DFT results

r2SCAN+rVV10 gives platinum substituting for lithium (Pt_Li) in lithium lanthanum iron oxide LiLa2FeO6 in #148 (sublattice concentration 1/4) (remark: not the ground state) an energy of substitution of 3.0 eV. optB86b-vdW predicts that gallium substituting for copper (Ga_Cu) (site 3 of 3) in intermetallic Pt2Cu5Zn in #55 (sublattice concentration 1/20) (remark: doubtful: it includes the strain energy of another functional's geometry) has an energy of substitution of -0.8 eV. SOGGA predicts that niobium substituting for silicon (Nb_Si) in orthorhombic platinum silicide (sublattice concentration 1/16) (remark: doubtful: it includes the strain energy of another functional's geometry) has an energy of substitution of 2.0 eV. r2SCAN-L gives silver substituting for platinum (Ag_Pt) in intermetallic RuPtNi2Al4 in #123 (sublattice concentration 1/4) (remark: doubtful: it includes the strain energy of another functional's geometry) an energy of substitution of 2.4 eV. PBEsol gives lead substituting for bismuth (Pb_Bi) in yttrium thallium bismuth sulfide YTl2BiS4 in #10 (sublattice concentration 1/4) an energy of substitution of 0.4 eV. HSE06 gives iodine substituting for selenium (I_Se) (next to 2 Ca and 4 La) in calcium lanthanum selenide CaLa3Se4 in #65 (sublattice concentration 1/16) (remark: doubtful: it includes the strain energy of another functional's geometry) an energy of substitution of 2.2 eV. HSE06 predicts that substitutional indium (In_Ag) in hexagonal close-packed elemental silver (sublattice concentration 1/36) (remark: doubtful: it includes the strain energy of another functional's geometry) has an energy of substitution of -0.6 eV. r2SCAN+rVV10 predicts that Pt substituting for Sn in CaSnO3 in R-3 (1 in 8) has an energy of substitution of 3.9 eV. r2SCAN gives indium substituting for tin (In_Sn) in zirconium tin antimonide Zr5SnSb2 in #15 (sublattice concentration 1/4) an energy of substitution of 0.3 eV. HSE06 gives vanadium substituting for zirconium in intermetallic HfZrMoZn in #99 (sublattice concentration 1/8) (remark: doubtful: it includes the strain energy of another functional's geometry) an energy of substitution of 0.6 eV. PET-OMat-S (machine-learned potential) gives arsenic substituting for selenium (As_Se) (site 4 of 8) in copper gallium aluminum selenide Cu4Ga3AlSe8 in #1 (sublattice concentration 1/16) an energy of substitution of 1.0 eV. PBEsol+D3 gives As substituting for Te (site 2 of 5) in Sb4STe5 in Pm (1 in 20) (remark: doubtful: it includes the strain energy of another functional's geometry) an energy of substitution of 0.7 eV.